Calculated properties

| Crystal | Symmetry | Case | Functional | Remark | Result |
|---|---|---|---|---|---|
| dimerized Ge(100)-(2×1) with one SH at the same end of every dimer in the row and one H at the opposite end | - | etch step (*Ge)2(*GeH)Ge(SH) + HBr(g) → (*Ge)2(*GeH)GeBr + H2S(g) (HBr replacing SH), at the Ge that starts bonded to S at 2.27, Ge at 2.45, Ge at 2.46 and Ge at 2.51 Å, whose 2.27 Å bond breaks, 1.28 nm² cell | r²SCAN+rVV10 | - | difference in outward supercell dipole between the transition state and the starting surface (TS minus surface) 0.07 e Å; Hirshfeld (stockholder) charge of the reacting germanium atom in the activated complex 0.10 e; Hirshfeld (stockholder) charge of the reacting sulfur atom in the activated complex 0.08 e; Hirshfeld (stockholder) charge of the reacting bromine atom in the activated complex -0.23 e; Hirshfeld (stockholder) charge of the reacting hydrogen atom in the activated complex 0.06 e; change in supercell dipole along the outward surface normal, from the pre-reaction surface to the post-reaction surface free of gaseous products -0.04 e Å |
| hydroxylated monoclinic HfO2(-111) with 2.3 terminal and 2.3 bridging OH/nm² | - | reaction O-AlMeCl* + H2O → O-AlCl(OH)* + CH4 (co-reactant's ligand exchange; following O-H* + AlMe2Cl → O-AlMeCl* + CH4; the grafted Al is bonded to one O and one OH of the surface), 1.31 nm² cell | HSE06-D3(BJ)//r²SCAN+rVV10 | not checked against measurements | adsorption energy before reaction, E(adsorbed) − E(separated) -1.36 eV; E_rxn (separated products vs. separated reactants) -1.31 eV; reaction energy ΔE, separated reactants → separated products, at the most favorable site found -1.72 eV; reaction energy excluding product desorption (separated reactants to adsorbed products) -1.64 eV; desorption energy of the volatile product 0.32 eV |
| Mo(NH3)(PF3)2* → Mo(PF3)2* + NH3* on the Mo/N-terminated β-Mo2N(001) surface | - | - | rev-vdW-DF2 | this method missed its lab check | reaction barrier measured from the adsorbed reactant 0.73 eV |
| 3C-SiC | F-43m | interstitial Mn, charge +1 | HSE | - | Mn self-force constant (same in all directions) 38.2 eV/Å² |
| monoclinic InGaZnO4 (indium gallium zinc oxide) | P2/m | defect pair of Mg substituting for Zn and W substituting for In, Ga and Zn ordered in rows, charge +2, spin 1/2, on the In site with 6 O at a mean 2.19 Å, about C1 symmetry, nucleus: In with 6 O at 2.13 to 2.29 Å, 3.35 Å from the atom with the most spin, mean of 2 alike | HSE | sensitive to the k-mesh; the isotropic part lacks core polarization | smallest-magnitude principal component of the indium-115 hyperfine interaction 363 MHz; ¹¹⁵In A-tensor principal component (middle in magnitude) 364 MHz; A(¹¹⁵In) principal value (largest in magnitude) 380 MHz |
| amorphous InGaZnO_x (In/Ga/Zn molar ratio 2/1/3) | - | 36 Zn atoms, defect-free, quenched sample 6 | r²SCAN | not checked against measurements; a learned potential made the glass | standard deviation of the initial-state Zn 1s core-level shift across atoms 0.30 eV; most negative deviation of the initial-state zinc 1s binding energy from its mean -0.57 eV; highest initial-state Zn 1s core-level shift (CLS) with respect to the atoms' mean binding energy 0.59 eV |
| baddeleyite (zirconium(IV) oxide) | - | defect pair of C substituting for O and C substituting for O, charge +1, spin 1/2, on the O site with 3 Zr at a mean 2.09 Å and the O site with 3 Zr at a mean 2.09 Å, about C1 symmetry, nucleus: Zr with 5 O at 2.09 to 2.20 Å and 2 C at 2.24 to 2.33 Å, 2.33 Å from the atom with the most spin | r²SCAN on HSE06 geometries | not checked against measurements | ⁹¹Zr quadrupole coupling constant CQ 33.0 MHz |
| the reaction RuCl2(CO)3* + BH2* → RuCl(CO)3* + BH2Cl* on Ru(0001) | - | - | harmonic transition-state theory on optB88-vdW//rev-vdW-DF2 | the same calculation in rev-vdW-DF2 missed its lab check on barriers; a ligand is bound by another atom than usual; only an estimate, as no saddle converged | log10 kb (s⁻¹ per site, unit coverages) at 300 °C 6.0 |
| zinc-blende ZnS(110) with a monolayer of H2S (one per top-layer Zn) that is one-third dissociated to SH and H | - | O atom (bonded to S and Zn of the surface) of reacted O3 (split into HO2 (with H from the slab, on S) and HOS (with SH from the slab, on Zn)), coverage 0.82 per nm² | r²SCAN on r²SCAN+rVV10 geometries | the surface is metastable, as it has a lower form; other products may be lower | Bader charge on O in the ground state -1.30 e; Q_Bader of O (final state, incl. core-hole charge) -0.77 e; increase in the adsorbate's Bader electron population with the core hole (an overestimate of the charge transfer) 0.31 |
| aqueous cleavage of the Si-O bond of Si(CH3)(OH)2-OSiH3 (a cluster model of a low-k organosilicate) by acetic acid | - | 3 further explicit waters, etchant at 1 mol/L, associative path | ωB97M-V/SMD//B3LYP-D4 | this method missed its lab check; the change with temperature is unreliable | ΔG‡(80 °C, largest rise from reactants or any earlier minimum) 92.3 kJ/mol; log10 of the Eyring rate constant per bond (s⁻¹) at 80 °C and 1 M etchant -0.8 |
| cubic Al (aluminium) | Fm-3m | F–F complex, with each F sitting off-centre in its own Al vacancy,, 108-site supercell | PBEsol on rescaled r²SCAN geometries | not checked against measurements; may include binding to the vacancy beside F; the two sharing one site, which wasn't tried, may be lower; the interaction reaches far, so further shells and periodic images may matter; only an order of magnitude, with no vibrational entropy | log10 of the equilibrium association constant K = [XY]/([X][Y]) in dilute solution at 100 °C (pair and free-solute concentrations per host atom) 11.2 |
| Au_4 on TiN(111):F, with F in all sites of the next N layer | - | lowest form found, unreacted with the surface | RPBE | the same calculation in r2SCAN+rVV10 missed its lab check; a larger cell may hold a lower, longer shape; rests on an intact structure that is metastable against reacting with the surface; an idealized termination | energy per atom above the bulk-metal reference 1.10 eV; energy released per atom on forming the adsorbed cluster from free gas-phase atoms (positive if exothermic) 1.35 eV; fragmentation energy, N → 2 + 2 atoms, both fragments adsorbed 1.18 eV |
| α-tin(II) oxide | - | defect pair of F substituting for O and K substituting for Sn, charge 0, atom: O with 3 Sn at 2.13 to 2.15 Å and 1 K at 2.59 Å, 2.6 Å from the defect | PBEsol ΔSCF on r²SCAN geometries | such values missed their lab check | O 1s BE shift vs. pristine crystal -0.36 eV |
| gas-phase dissociative ionization e⁻ + Sb(NEtMe)2(OH) → Sb(NEtMe)2 + OH⁺ + 2 e⁻ | - | - | PBE0-D3(BJ)//ωB97X-D3(BJ) | not checked against measurements | Eth (thermochemical, 0 K) 16.48 eV |
| InP (indium monophosphide) | - | Ce substituting for In | r²SCAN+rVV10 with HSE06 band edges | not checked against measurements | ZPL energy for electron capture by the +1 charge state 1.16 eV |
| pre-reactive complex for the protonolysis reaction MoOCl3 + HCOOH → MoO(HCOO)Cl2 + HCl in the gas phase | - | doublet | ωB97X-D3(BJ) | - | r(H–Cl) for the bond made in the reaction 2.03 Å; Mayer bond order (MBO) of the H–Cl bond created during the reaction 0.17 |
| ligand redistribution AlF3(g) + SiH(CH3)3(g) → AlHF2(g) + SiF(CH3)3(g) | - | - | CCSD(T)//ωB97X-D3(BJ) | not checked against measurements | ΔrH(298 K) 15.0 kJ/mol |
| the gas-phase ligand exchange Ti(CH3)2Cp2 + AlCl3 → Ti(CH3)2CpCl + AlCpCl2 | - | - | ωB97X-D3(BJ) | - | TS entropy at 298 K and 1 bar relative to separated reactants (singlet pathway, step 1 of 2) -166.9 J/(mol K); ZPE(TS) − ΣZPE(separated reactants) for step 1 of 2 on the singlet path -5.0 kJ/mol |
| gaseous SrMe | - | name: methylstrontium | binary-encounter-Bethe (BEB) theory on G0W0 levels//ωB97X-D3(BJ) | not checked against measurements | total electron-impact ionization cross section at 8 eV 1.88 Å²; total electron-impact ionization cross section at 10 eV 3.42 Å²; total electron-impact ionization cross section at 12 eV 4.55 Å²; total electron-impact ionization cross section at 15 eV 6.26 Å²; total electron-impact ionization cross section at 20 eV 8.07 Å²; total electron-impact ionization cross section at 30 eV 9.71 Å² |
| HfSiO4 | I41/amd | F on O's site next to Y on Hf's site, in its lowest form at each charge | HSE | not checked against measurements | charge-state +1 relaxation volume, Fermi level pinned to the valence band edge 9.9 Å³; relaxation volume of the defect with charge +1, electron chemical potential at the CBM 13.9 Å³ |
| monoclinic YAl3N4 | Cm | Er substituting for Al, an ordered alloy, on the 2a site with 4 N neighbours at a mean 1.96 Å, with the pure elements as reservoirs | HSE | the guest's 4f shell is frozen; not checked against measurements | defect formation energy E^f for a mid-gap Fermi level -0.36 eV; q minimizing the formation energy E_f(q) at EF = Eg/2 above the VBM 0.00 e; E_f(q = 0, EF = E_VBM) -0.36 eV |
| Si-H/NH-terminated β-Si3N4(0001) at 6.0 and 6.0 nm⁻² respectively | - | etch step (*N)2(*NH)SiH + H2O(g) → (*N)(*NH)SiH(OH) + *NH (H2O breaking the Si-N back bond (to *N)), 1.50 nm² cell | HSE06-D3(BJ)//r²SCAN+rVV10 with a ωB97M-V cluster correction | not checked against measurements | E_ads = E(surface + reactant) − E(surface) − E(reactant) -0.37 eV; reaction energy ΔEr (product relative to isolated reactants) 0.61 eV |
| clean Si(100)-p(2×2) surface with asymmetric dimers | - | C atom (in C12H29N3Ta; bonded to 3 H and C; 4.4 Å above the adsorbate-free surface's top heavy atom; one of 5 alike) of reacted Ta(NtBu)(NEt2)3 (split into C12H29N3Ta (on Si) and C4H10N (on Si)), coverage 0.42 per nm² | HSE06 ΔSCF on r²SCAN+rVV10 geometries | not checked against measurements; other products may be lower | core-level C 1s binding-energy shift (relative to C bonded to 3 H and C in gaseous Ta(NtBu)(NEt2)3, a weighted mean over 9 such atoms) 0.68 eV |
| cleavage of the Sn–O bond by HF in water for the Sn(OH)-OSnOH cluster model of SnO | - | 3 further explicit waters, etchant at 1 mol/L, a path on which the metal first binds the new group | ωB97M-V/SMD//B3LYP-D4 | this method missed its lab check; rough, as its top isn't a saddle; the metal has fewer neighbors than in many solids, so may react far more easily than its film; the metal may hold too few waters; ωB97M-V's barriers on metals are below measured ones; forms with a further bridge, which can be much lower, were left out | ΔG‡(25 °C, largest rise from reactants or any earlier minimum) 32.4 kJ/mol; log10 of the Eyring rate constant per bond (s⁻¹) at 25 °C and 1 M etchant 7.1 |
| IrO(CH2CHCH2)(a) → IrO(a) + CH2CHCH2(a) on the iridium (100) surface | - | - | r²SCAN+rVV10//rev-vdW-DF2 | the same calculation in rev-vdW-DF2 missed its lab check; DFT didn't follow the whole path | reaction barrier measured from the adsorbed reactant 0.87 eV |
| gas-phase ligand exchange Hf(N(CH3)2)3Cp + Zn(C2H5)2 → Hf(N(CH3)2)2(C2H5)Cp + Zn(N(CH3)2)(C2H5) | - | - | PBE0-D3(BJ)//ωB97X-D3(BJ) | not checked against measurements | ΔrH(298 K) 65.1 kJ/mol |
| Si2N2O | Cmc21 | Al on Si's site next to B on Si's site, in its lowest form at each charge | DD-r²SCAN | the supercell may bias an open shell's anisotropy; not checked against measurements | lowest eigenvalue of the elastic dipole tensor in charge state 0 (positive for lattice expansion) -5.5 eV; P2 (q = 0), elastic dipole tensor eigenvalue with P1 ≤ P2 ≤ P3 (positive for expansion) 0.1 eV; largest principal value of the elastic dipole tensor in charge state 0 (positive for lattice expansion) 0.7 eV |
| O interstitial near the SiO2/4H-SiC(11-20) interface | - | 0.6 Å into the amorphous SiO2 from interface 1, bonded to 2 Si at charge +2, bonded to 2 Si at charge -2, Fermi level at the VBM of 4H-SiC, against O2 molecules | r²SCAN | one site in one model; its rebonding leaves an atom further out short of a bond; its depth differs with its charge; not checked against measurements | E^f (q = -1) 0.55 eV |
| cubic W (wolfram) | Pm-3n | Mn diffusing by the vacancy mechanism, on W's site, paired with a vacancy of W | PBEsol on r²SCAN geometries | - | magnetic moment of the manganese atom in the minimum-energy configuration 0 μ_B |
| gas-phase protolysis NiCp(NO) + HI → NiI(NO) + CpH | - | - | PBE0-D3(BJ)//ωB97X-D3(BJ) | the same calculation in ωB97M-V missed its lab check on activation energies; spin-contaminated | enthalpy of the singlet transition state relative to the separated reactants at 298 K 58.2 kJ/mol |
| amorphous InGaZnO_x (In/Ga/Zn molar ratio 1/2/1) | - | O atom (neighbours Ga at 1.77 Å (which has 3 O), Zn at 1.98 Å (4 O), In at 2.10 Å (5 O); 3.03 Å from the defect) at an O vacancy (charge 0; the missing O was bonded to 1 In and 2 Ga; nearest metals Ga at 1.6 Å, In at 1.9 Å, Ga at 2.4 Å, Zn at 2.8 Å and In at 3.6 Å) | r²SCAN | not checked against measurements; a learned potential made the glass; with the core hole its sign may differ | O 1s binding energy shift in the initial-state approximation, relative to the O mean in the pristine film 0.10 eV; initial-state contribution to the O 1s binding energy shift, referenced to the same atom with no defect present 0.50 eV |
| hexagonal Co (cobalt metal) | P6_3/mmc | P interstitial migration, ferromagnetic, at the highest saddle for diffusion in three dimensions, P next to 9 Co | RPBE | - | ħω of P (softer of two modes perpendicular to the path, fixed host) 65 meV; higher vibrational energy ħω of P perpendicular to the migration path (host atoms fixed) 65 meV |